Simulation summary

PBE0@PBE run on SnSi7C8 (Cm) finished: theoretical lowest direct bandgap = 3.224 eV
r2SCAN run on Zn2EuPAs (P3m1) finished: density of states within about 0.2 eV of the Fermi energy = 0.472 states/eV per atom, spin polarisation near the Fermi level = 97.51 %, maximum spin magnetic moment on a single atom = 6.511 Bohr magnetons
PBEsol run on PdNa2C2 (P-3m1), (0001) in-plane biaxial strain of -2% finished: strain energy = 3.326 meV atom⁻¹, mean in-plane stress σ∥ (positive = tensile) = -1.473 GPa
GFN1-xTB (tight binding) run on R8 Si (R-3) finished: bulk modulus B = 72 GPa; vs experiment: bulk modulus = 108 GPa (Si-XII (r8), pressure derivative fixed at 5, compression)
HSE06@PBE run on Ga7InP5As3 (Cm), under uniaxial strain of -1% in the [010] direction (remark: doubtful: the k-mesh, or the interpolation on it, may be too coarse) finished: theoretical lowest direct bandgap = 1.562 eV
PBE+SOC run on Cu (copper) finished: density of states within about 0.2 eV of the Fermi energy = 0.304 states/eV per atom, mean carrier speed at the Fermi energy = 10.88 10⁵ m/s
r2SCAN run on Ga2AlSb3 (Imm2) finished: lowest optical-branch frequency at the BZ center (negative for an imaginary mode) = 59.55 1/cm
PBE run on ordered Sn0.5Ge0.5O2 (Pmn2_1) finished: lattice parameter a = 3.093 Å, lattice parameter b = 9.340 Å, c lattice constant = 4.634 Å, calculated density = 6.335 g/cm^3, average distance from each atom to its closest neighbor = 1.963 Å